We ran r²SCAN on a Na-on-Ga substitution (Na_Ga) (site 2 of 2) in hexagonal Ga2S3 (1 in every 12 substituted) and found that its substitution energy is 0.65 eV.